Calculated properties

We ran r2SCAN on HSE06 geometries on Hf on Si's site next to interstitial Li in alpha-quartz SiO2 (space group P3221) (charge 0, spin 1/2, about C2 symmetry, nucleus: O with 1 Si at 1.59 Å, 1 Li at 1.82 Å and 1 Hf at 2.04 Å, 2.04 Å from the atom with the most spin, mean of 2 alike) (remark: this charge is never the stable one) and found that its nuclear quadrupole coupling constant of ¹⁷O is -2.70 MHz and its spin density integrated over the atom's Voronoi cell is 0.064 electrons. When a defect pair of a Ti atom occupying a Mg lattice site and a Ga atom occupying a Mg lattice site in MgO (charge 0, spin 1/2, about C2v symmetry, nucleus: O with 5 Mg at 2.10 to 2.14 Å and 1 Ti at 2.11 Å, 2.11 Å from the atom with the most spin, mean of 2 alike) is calculated with r2SCAN on HSE06 geometries (remark: this charge is never the stable one), the nuclear quadrupole coupling constant of ¹⁷O is 1.09 MHz and the spin density integrated over the atom's Voronoi cell is 0.034 electrons. We ran HSE06 on Ge on Al's site next to Si on Al's site in α-Al2O3 (space group R-3c) (charge +1, spin 1/2, about C1 symmetry, nucleus: O with 3 Al at 1.85 to 2.00 Å and 1 Ge at 1.87 Å, 1.87 Å from the atom with the most spin) (remark: this charge is never the stable one; the sign means little, as η is near 1) and found that its nuclear quadrupole coupling constant of ¹⁷O is -3.00 MHz and its asymmetry of the EFG tensor is 0.98. When a defect pair of an O vacancy defect and a Si atom occupying a Hf lattice site in o-HfO₂ (space group Pca2₁) (charge -1, spin 1/2, on the O site with 3 Hf at a mean 2.10 Å, about C1 symmetry, nucleus: O with 1 Si at 1.75 Å and 2 Hf at 2.08 to 2.24 Å, 1.75 Å from the atom with the most spin) is calculated with PBEsol on HSE06 geometries (remark: the electron may be partly the host's own; the sign means little, as η is near 1), the nuclear quadrupole coupling constant of ¹⁷O is -2.72 MHz. We ran PBEsol on HSE06 geometries on an Y atom occupying a Sn lattice site in rutile SnO₂ (space group P4₂/mnm) (charge +1, spin 1, about C2v symmetry, nucleus: O with 2 Sn at 2.04 Å and 1 Y at 2.18 Å, 3.01 Å from the atom with the most spin, mean of 2 alike) (remark: not a gapped ground state in this method; the sign means little, as η is near 1) and found that its nuclear quadrupole coupling constant of ¹⁷O is 4.30 MHz. When F on O's site next to N on O's site in ZrSiO4 (space group I41/amd) (charge -1, spin 1/2, about Cs symmetry, nucleus: O with 1 Si at 1.61 Å and 2 Zr at 2.15 to 2.18 Å, 2.15 Å from the atom with the most spin) is calculated with HSE06 (remark: this charge is never the stable one; the sign means little, as η is near 1), the nuclear quadrupole coupling constant of ¹⁷O is -2.83 MHz and the asymmetry of the EFG tensor is 0.93. When a Sb atom occupying a Hf lattice site in hafnon (HfSiO₄) (charge 0, spin 1/2, about D2d symmetry, nucleus: O with 1 Si at 1.63 Å, 1 Sb at 2.15 Å and 1 Hf at 2.23 Å, 2.15 Å from the atom with the most spin, mean of 4 alike) is calculated with HSE06 (remark: this charge is never the stable one; the sign means little, as η is near 1), the nuclear quadrupole coupling constant of ¹⁷O is 4.10 MHz and the asymmetry of the EFG tensor is 0.98. When a defect pair of a Ga atom occupying a Zr lattice site and a Cl atom occupying an O lattice site in monoclinic ZrO₂ (charge +1, spin 1/2, on the O site with 3 Zr at a mean 2.09 Å, about C1 symmetry, nucleus: O with 2 Zr at 2.05 to 2.11 Å and 1 O at 2.26 Å, with the most spin) is calculated with r2SCAN on HSE06 geometries (remark: this charge is never the stable one), the nuclear quadrupole coupling constant of ¹⁷O is -10.1 MHz and the spin density integrated over the atom's Voronoi cell is 0.593 electrons. We ran r2SCAN on HSE06 geometries on Fe on Ga's site next to In on Ga's site in β-Ga2O3 (space group C2/m) (charge +1, spin 2, on the Ga site with 6 O at a mean 2.00 Å and the Ga site with 6 O at a mean 2.00 Å, about C1 symmetry, nucleus: O with 2 Ga at 1.84 Å and 1 Fe at 1.97 Å, 1.97 Å from the atom with the most spin) (remark: the ground state is unsure) and found that its nuclear quadrupole coupling constant of ¹⁷O is 5.64 MHz and its spin density integrated over the atom's Voronoi cell is 0.160 electrons. When a defect pair of an O vacancy defect and a S atom occupying an O lattice site in ZnO (charge +1, spin 1/2, about Cs symmetry, nucleus: O with 4 Zn at 1.93 to 1.99 Å, 3.49 Å from the atom with the most spin, mean of 2 alike) is calculated with r2SCAN on HSE06 geometries (remark: this charge is never the stable one), the nuclear quadrupole coupling constant of ¹⁷O is -0.94 MHz and the spin density integrated over the atom's Voronoi cell is 0.037 electrons. We ran r2SCAN on HSE06 geometries on a Bi atom occupying a Si lattice site in sinoite (Si₂N₂O) (charge -2, spin 1/2, about C1 symmetry, nucleus: O with 2 Si at 1.61 to 1.66 Å, 5.27 Å from the atom with the most spin) (remark: this charge is never the stable one) and found that its nuclear quadrupole coupling constant of ¹⁷O is -4.65 MHz and its spin density integrated over the atom's Voronoi cell is 0.008 electrons. We ran r2SCAN on HSE06 geometries on F on O's site next to N on O's site in cubic Y2O3 (space group Ia-3) (charge -1, spin 1/2, about C1 symmetry, nucleus: O with 4 Y at 2.21 to 2.29 Å, 2.25 Å from the atom with the most spin) (remark: this charge is never the stable one; the sign means little, as η is near 1) and found that its nuclear quadrupole coupling constant of ¹⁷O is 0.90 MHz. When a defect pair of a Sc atom occupying a Hf lattice site and a F atom occupying an O lattice site in ordered Hf₀.₅Zr₀.₅O₂ (space group Pc) (polar orthorhombic phase, Hf and Zr in alternate (001) planes, charge +1, spin 1/2, on the O site with 2 Hf and 1 Zr at a mean 2.11 Å, about C1 symmetry, nucleus: O with 2 Zr at 2.03 to 2.27 Å and 1 Hf at 2.12 Å, 2.56 Å from the atom with the most spin) is calculated with r2SCAN on HSE06 geometries (remark: a lower, rearranged state exists), the nuclear quadrupole coupling constant of ¹⁷O is 2.03 MHz and the spin density integrated over the atom's Voronoi cell is 0.125 electrons.